First-principles data

formula, system, theory, magnetic moment within the H's atomic spheres (at 2.28 fs) [μB], magnetic moment within the H's atomic spheres (at 5.35 fs) [μB], magnetic moment within the H's atomic spheres (at 10 fs) [μB], magnetic moment within the H's atomic spheres (at 16.69 fs) [μB]
surface obtained by adding 0.8 HCl units per nm² to clean Ge(100) with p(2×2) dimer buckling, "recoil ejection of H from the surface, 3.266 eV H recoil perpendicular to and away from the surface, site 0.52 Å below the outermost atom, 1 H–Ge surface bond, cell area 1.28 nm², 0 K, one run", r2SCAN molecular dynamics, 0.00, 0.00, 0.33, 0.36